[r2SCAN] AlN in Fm-3m (remark: doubtful: it includes the strain energy of another functional's geometry): E − EZB = 122.5 meV/atom
[B3LYP] Mg3Cd4HgSe8 in Pm, +1% biaxial strain in the (010) plane: theoretical minimum direct band gap = 2.163 eV
[LAK] Al5CoW2 in P4/mmm, uniaxial strain ε = +1% along [100]: magnetic moment = 0.25 μB/atom
[PBE+D3(BJ)] AsSbSTe2, sheet, -1.5% biaxial strain in its plane: electron effective mass = 0.10 m_e